Simulation summary

1. Mo-site-doped 2H-MoTe2 (P63/mmc) with an atomic ratio Ru/(Mo + Ru) of 4.17% (5.4×10²⁰ cm⁻³), bulk layered crystal, periodic array of neutral dopants, at the undoped r2SCAN+rVV10 lattice, site symmetry mm2, no spin-orbit coupling: r2SCAN on r2SCAN+rVV10 geometries (remark: not checked against measurements; another form is close in energy, and other methods may prefer it; other states lie between the host-like edges) calculated E_LUMO − E_HOMO of the doped cell over the sampled k-points 0.392 eV
2. Te-site-doped 2H-MoTe2 (P63/mmc) with an atomic ratio F/(Te + F) of 1% (2.6×10²⁰ cm⁻³), bulk layered crystal, periodic array of neutral dopants, at the undoped r2SCAN+rVV10 lattice, site symmetry m, no spin-orbit coupling: TASK on r2SCAN+rVV10 geometries (remark: not checked against measurements; another form is close in energy, and other methods may prefer it; other states lie between the host-like edges) calculated E_LUMO − E_HOMO of the doped cell over the sampled k-points 0.752 eV
3. 4H-SiC (P63mc) with S on 2.78% of the Si sites (1.3×10²¹ cm⁻³), periodic array of neutral dopants, site beside 4 C (hexagonal), at the undoped r2SCAN lattice, site symmetry m, no spin-orbit coupling: TASK on r2SCAN geometries (remark: not checked against measurements; another form is close in energy, and other methods may prefer it) calculated E_LUMO − E_HOMO of the doped cell over the sampled k-points 1.086 eV
4. SiGe (F-43m) with 6.25% of the Ge atoms replaced by S (1.5×10²¹ cm⁻³), ordered alloy, periodic array of neutral dopants, at the undoped r2SCAN lattice, no spin-orbit coupling: HSE06 on r2SCAN geometries (remark: not checked against measurements; its carriers are neither clearly free nor bound) calculated E_LUMO − E_HOMO of the doped cell over the sampled k-points 0.070 eV
5. 4H-SiC (P63mc) at a substitutional V doping level of 7.6×10²⁰/cm³ (1.56% of Si lattice sites), periodic array of neutral dopants, site beside 4 C (quasi-cubic), at the undoped r2SCAN lattice, site symmetry m, no spin-orbit coupling: TASK on r2SCAN geometries (remark: not checked against measurements; another form is close in energy, and other methods may prefer it; other states lie between the host-like edges) calculated E_LUMO − E_HOMO of the doped cell over the sampled k-points 0.591 eV
6. ZnO (P63mc) with Mn on 1.39% of the Zn sites (5.9×10²⁰ cm⁻³), periodic array of neutral dopants, at the undoped r2SCAN lattice, no spin-orbit coupling: LAK on r2SCAN geometries (remark: not checked against measurements; other states lie between the host-like edges) calculated E_LUMO − E_HOMO of the doped cell over the sampled k-points 0.650 eV